DFT results

tetragonal FePtAl2 (space group P4/mmm, tetragonal) / r2SCAN / 3d orbital population per Fe atom (occupied states): 6.9 / occupied Fe 3d band center relative to the Fermi level: -2.36 eV / 5d orbital population per Pt atom (occupied states): 9.1 / occupied Pt 5d band center relative to the Fermi level: -4.59 eV / 3p orbital population per Al atom (occupied states): 2.3 / occupied Al 3p band center relative to the Fermi level: -4.67 eV
CuIn2Se4 (space group I-4) / r²SCAN+rVV10 / 3d orbital population per Cu atom (occupied states): 9.6 / occupied Cu 3d band center relative to the Fermi level: -2.04 eV / 5s orbital population per In atom (occupied states): 1.0 / occupied In 5s band center relative to the Fermi level: -5.95 eV / 5p orbital population per In atom (occupied states): 1.6 / 4p orbital population per Se atom (occupied states): 4.5
cubic AgMn2S4 (space group Fd-3m, cubic) / r2SCAN / EFG Vzz (Ag): 0.00 ×10²¹ V/m² / EFG Vzz (Mn): -1.13 ×10²¹ V/m² / Mn quadrupolar asymmetry parameter ηQ: 0.00 / magnitude of CQ(Mn): 8.99 MHz / position of the highest-frequency peak in the manganese NQR spectrum: 2.70 MHz / EFG Vzz (S): 0.23 ×10²¹ V/m²
hexagonal V2PtC (space group P63/mmc, hexagonal) / r2SCAN / first-neighbor distance r(V–C): 2.00 Å / first-neighbor distance r(V–Pt): 2.72 Å
WNi2Rh (space group Pnma) / r2SCAN / optical absorption per unit volume of a small spherical particle in water between 400 and 700 nm: 6.7 μm²/μm³ / optical absorption per unit volume of a small spherical particle in water between 700 and 1350 nm: 3.1 μm²/μm³
monoclinic Mg3Ni4Ga2 (space group C2/m, monoclinic) / r2SCAN / bulk elastic modulus: 85 GPa
orthorhombic CePd2Al (space group Pnma, orthorhombic) / r2SCAN / magnetic moment: 0.0 μB/atom
monoclinic AgPuBr5 (space group C2/c, monoclinic) / r²SCAN+rVV10 shifted to the HSE06 gap / principal refractive index at 589 nm (axis inclined 7° to c): 2.17 / index of refraction along b at a wavelength of 589 nm: 2.17 / refractive index n for 589 nm light polarised nearly normal to the b–c plane: 2.34
orthorhombic LaMnInTe3 (space group Cmcm, orthorhombic) / r²SCAN+rVV10 shifted to the HSE06 gap / long-wavelength refractive index: 3.03 / optical permittivity ε_opt: 9.16 / n at 589 nm: 3.81 / birefringence in the long-wavelength limit: 0.169 / optical birefringence at 589 nm: 0.383 / photon energy hν at the 1 per micron onset of direct absorption: 1.74 eV
monoclinic Fe3PtP8 (space group P2/m, monoclinic) / HSE06 / largest absolute integrated magnetization in any Fe atomic sphere: 0.83 Bohr magnetons
rhombohedral La3Ir7Zn2 (space group R-3m, rhombohedral) / r2SCAN / hyperbolic window width: 0.00 eV / avg. Im ε_inter for λ from 800 to 2500 nm: 59
NiAsTe (space group Pmn21) / r2SCAN / mean Bader atomic volume of arsenic: 20.5 Å3 / mean Bader atomic volume of nickel: 12.4 Å3 / mean Bader atomic volume of tellurium: 25.4 Å3